Simulation summary

We ran LAK on r²SCAN geometries on a Ga atom (with a share of the trapped electrons; neighbours O at 1.88, 1.90 and 1.96 Å; nearest metal Ga at 2.43 Å; 3.1 Å from the defect) at interstitial H (charge -1; as a hydroxyl; nearest metals Ga at 2.4 Å, In at 2.6 Å, Ga at 2.9 Å, Ga at 3.0 Å and Ga at 3.1 Å) in amorphous indium-gallium oxide (1:1 In:Ga) (remark: such values missed their lab check; a learned potential made the glass; metals trap two of the electrons, and in HSE06 such forms are almost never as stable as charge +1; includes a lasting rearrangement of the glass) and found that its ⁷¹Ga C_Q is -31.1 MHz and its asymmetry parameter η of the electric field gradient tensor is 0.25.
We ran HSE06 on r²SCAN geometries on a Ga atom (bonded to 5 O; 3.75 Å from the defect) at an O vacancy (charge +2; the missing O was bonded to 1 In, 1 Ga and 2 Zn; nearest metals In at 2.4 Å, Zn at 2.4 Å, Ga at 2.6 Å, Zn at 3.0 Å and Zn at 3.2 Å) in a-InGaZnO4 cooled at a rate of 270 × 10¹² K/s (remark: such values missed their lab check; a learned potential made the glass; the sign means little, as η is near 1) and found that its ⁷¹Ga C_Q is 12.3 MHz.
We ran r2SCAN on a Ga atom (bonded to 4 O; 3.66 Å from the defect) at interstitial H (charge +1; as a hydroxyl; nearest metals In at 2.4 Å, In at 2.5 Å, Ga at 2.6 Å, In at 2.8 Å and In at 3.0 Å) in amorphous oxide with a metal composition of In:Ga:Zn = 2:1:1 (remark: such values missed their lab check; a learned potential made the glass) and found that its ⁷¹Ga C_Q is 21.6 MHz and its asymmetry parameter η of the electric field gradient tensor is 0.43.
When a Ga atom (bonded to 5 O; 2.49 Å from the defect) at interstitial H (charge -1; as H on metal; nearest metals Ga at 1.7 Å, Zn at 1.7 Å, Ga at 2.5 Å, Zn at 2.7 Å and Ga at 3.0 Å) in amorphous In-Ga-Zn oxide (In:Ga:Zn = 1:2:1) is calculated with LAK on r²SCAN geometries (remark: such values missed their lab check; a learned potential made the glass; usually not the lowest form at this charge; includes a lasting rearrangement of the glass), the ⁷¹Ga C_Q is -15.2 MHz.
We ran HSE06 on r²SCAN geometries on a Ga atom (bonded to 6 O; 3.85 Å from the defect) at an O vacancy holding one H (charge +1; as H on metal; the missing O was bonded to 3 Ga; nearest metals Ga at 1.7 Å, Ga at 2.5 Å, Ga at 2.6 Å, Ga at 3.6 Å and Ga at 3.6 Å) in amorphous Ga2O3 (remark: such values missed their lab check; a learned potential made the glass; includes a lasting rearrangement of the glass) and found that its ⁷¹Ga C_Q is -19.5 MHz.
We ran LAK on r²SCAN geometries on a Ga atom (bonded to 4 O; 2.64 Å from the defect) at interstitial H (charge +1; as a hydroxyl; nearest metals Ga at 2.2 Å, Ga at 2.3 Å, Ga at 2.6 Å, Ga at 2.8 Å and Ga at 3.4 Å) in amorphous gallium-zinc oxide (2:1 Ga:Zn) (remark: such values missed their lab check; a learned potential made the glass) and found that its ⁷¹Ga C_Q is -11.0 MHz.
We ran r2SCAN on a Ga atom (with a share of the trapped electrons; neighbours O at 1.94, 1.97 and 1.98 Å; nearest metal Zn at 2.46 Å; 1.47 Å from the defect) at an O vacancy (charge 0; the missing O was bonded to 1 In, 1 Ga and 2 Zn; nearest metals Ga at 1.5 Å, Zn at 1.5 Å, Zn at 2.3 Å, In at 2.7 Å and Ga at 3.4 Å) in amorphous oxide with a metal composition of In:Ga:Zn = 1:3:2 (remark: such values missed their lab check; a learned potential made the glass) and found that its ⁷¹Ga C_Q is -26.1 MHz and its asymmetry parameter η of the electric field gradient tensor is 0.43.
We ran LAK on r²SCAN geometries on a Ga atom (bonded to 4 O; 3.84 Å from the defect) at an O vacancy holding two H (charge +2; as one H on metal and a hydroxyl; the missing O was bonded to 2 In and 2 Ga; nearest metals Ga at 1.8 Å, Ga at 2.2 Å, In at 2.4 Å, In at 2.5 Å and Zn at 3.5 Å) in amorphous oxide with a metal composition of In:Ga:Zn = 4:2:3 (remark: such values missed their lab check; a learned potential made the glass) and found that its ⁷¹Ga C_Q is -10.3 MHz.